| Formula | Symmetry | Method | Result |
|---|---|---|---|
| cubic CuIr₂Ge | Fm3̄m | r²SCAN | electrons per atom (filled shells, Ir 5d) 8.2; band centre from the Fermi level (filled shells, Ir 5d) -3.28 eV; electrons per atom (filled shells, Cu 3d) 9.7; band centre from the Fermi level (filled shells, Cu 3d) -2.78 eV; electrons per atom (filled shells, Ge 4s) 1.4; band centre from the Fermi level (filled shells, Ge 4s) -10.50 eV |
| monoclinic BaSb₂Se₄ | Cc | r2SCAN+rVV10 | electrons per atom (filled shells, Ba 5p) 6.0; band centre from the valence band top (filled shells, Ba 5p) -12.82 eV; electrons per atom (filled shells, Sb 5s) 1.9; band centre from the valence band top (filled shells, Sb 5s) -8.31 eV; electrons per atom (filled shells, Sb 5p) 2.5; electrons per atom (filled shells, Se 4p) 4.7 |
| monoclinic ZnKSbTe₃ | P2₁/m | r2SCAN+rVV10 | electrons per atom (filled shells, Sb 5p) 2.7; electrons per atom (filled shells, Te 5s) 1.9; band centre from the valence band top (filled shells, Te 5s) -10.73 eV; electrons per atom (filled shells, Te 5p) 4.7; band centre from the valence band top (filled shells, Te 5p) -2.10 eV |
| hexagonal Sn₆Ni₆Sc | P6/mmm | r²SCAN | electrons per atom (filled shells, Sn 5p) 2.9; band centre from the Fermi level (filled shells, Sn 5p) -3.96 eV |
| orthorhombic Sn₃NiY | Pbcm | r²SCAN | electrons per atom (filled shells, Y 4d) 2.2; band centre from the Fermi level (filled shells, Y 4d) -2.11 eV; electrons per atom (filled shells, Ni 3d) 8.9; band centre from the Fermi level (filled shells, Ni 3d) -2.02 eV; electrons per atom (filled shells, Sn 5s) 1.5; band centre from the Fermi level (filled shells, Sn 5s) -7.25 eV |
| triclinic C₁₈H₁₈GeSn | P1̄ | r2SCAN+rVV10 | electrons per atom (filled shells, Ge 4p) 2.7; band centre from the valence band top (filled shells, Ge 4p) -2.05 eV; electrons per atom (filled shells, C 2p) 3.2; band centre from the valence band top (filled shells, C 2p) -4.23 eV; electrons per atom (filled shells, H 1s) 0.8; band centre from the valence band top (filled shells, H 1s) -4.70 eV |
| tetragonal AlNi₁₅Sb₄ | P4/mmm | r²SCAN | electrons per atom (filled shells, Ni 3d) 8.9; band centre from the Fermi level (filled shells, Ni 3d) -2.06 eV; electrons per atom (filled shells, Al 3p) 2.4; band centre from the Fermi level (filled shells, Al 3p) -4.30 eV; electrons per atom (filled shells, Sb 5s) 1.6; band centre from the Fermi level (filled shells, Sb 5s) -11.13 eV |
| BiGaWO6 | P-31c | r²SCAN | electrons per atom (filled shells, Bi 6s) 1.8; band centre from the valence band top (filled shells, Bi 6s) -8.64 eV; electrons per atom (filled shells, Bi 6p) 1.1; band centre from the valence band top (filled shells, Bi 6p) -4.55 eV; electrons per atom (filled shells, Ga 4s) 0.5; band centre from the valence band top (filled shells, Ga 4s) -6.49 eV |
| FeSn2 | I4/mcm | r²SCAN | electrons per atom (filled shells, Fe 3d) 6.8; band centre from the Fermi level (filled shells, Fe 3d) -2.61 eV; electrons per atom (filled shells, Sn 5s) 1.5; band centre from the Fermi level (filled shells, Sn 5s) -7.31 eV; electrons per atom (filled shells, Sn 5p) 2.6; band centre from the Fermi level (filled shells, Sn 5p) -3.83 eV |
| CaAc4Se7 | Cm | r2SCAN+rVV10 | electrons per atom (filled shells, Ac 6d) 1.8; electrons per atom (filled shells, Ac 5f) 0.5; band centre from the valence band top (filled shells, Ac 5f) -2.38 eV; electrons per atom (filled shells, Se 4p) 4.7; band centre from the valence band top (filled shells, Se 4p) -1.62 eV |
| orthorhombic RhCoAs | Pnma | r²SCAN | electrons per atom (filled shells, Co 3d) 7.9; band centre from the Fermi level (filled shells, Co 3d) -2.08 eV; electrons per atom (filled shells, Rh 4d) 8.3; band centre from the Fermi level (filled shells, Rh 4d) -2.78 eV; electrons per atom (filled shells, As 4s) 1.5; band centre from the Fermi level (filled shells, As 4s) -13.01 eV |
| Na2CeMnSe4 | P2/m | r²SCAN | electrons per atom (filled shells, Ce 5d) 2.1; electrons per atom (filled shells, Ce 4f) 1.0; band centre from the valence band top (filled shells, Ce 4f) -1.24 eV; electrons per atom (filled shells, Mn 3d) 5.3; band centre from the valence band top (filled shells, Mn 3d) -2.90 eV; electrons per atom (filled shells, Se 4p) 4.8 |